With DFT-r2SCAN, we obtain for Ta4FeGe in P4/mcc an average QTAIM atomic volume of Ta of 16.5 Å³, an average QTAIM atomic volume of Fe of 14.3 Å³ and an average QTAIM atomic volume of Ge of 17.7 Å³.

Calculations on MnInF3 in Pm-3m with r²SCAN+U yield a calculated band gap of 3.2 eV.

Calculations on Sc6MnAs2 in P-62m with DFT-r2SCAN (remark: metallic, and in good metals electrons carry most of the heat) yield a Pugh's ductility index (B/G) of 1.52, a compressional wave velocity of 5.75 km s⁻¹, a transverse elastic wave velocity v_t of 3.40 km s⁻¹, a mean sound speed of 3.77 km s⁻¹, a Debye temperature T_D of 410 K and a κ_min of 0.93 W m⁻¹ K⁻¹.

Calculations on Li3PmBi2 in P-3m1 with DFT-r2SCAN yield a Re ε_r at 633 nm wavelength of 8.4 and an absorptive part ε_2 of the complex permittivity for 633 nm light of 15.